Computed values

| Crystal | Theory | Remark | Result |
|---|---|---|---|
| Au (001)/Mg-ended cubic perovskite-structured KMgF3 (001) | r2SCAN+rVV10 | - | separation between the metal and substrate slabs 2.76 Å |
| Ga2AsSb (110) covered by Ti3Pt | r2SCAN with HSE06 band edges | this method failed its lab check | n-SBH -0.10 eV; p-SBH 0.51 eV |